{"formula": "strontium acetylide", "sg": "C2/m, no. 12", "xc": "GGA-PBEsol", "smallest separation between any strontium atom and another atom [angstrom]": 2.735}